Simulation summary

At the DFT (PBE) level, H2 O4 P1 Rb1 [#11] shows a closest interatomic contact involving rubidium of 3.019 Å.